DFT results

crystal  space group  system  functional  calculated electronic band gap [eV]
ScTe (scandium monotelluride)  P4/nmm, tetragonal  (110) surface plane, 11.3 Å thick film  HSE06  0.0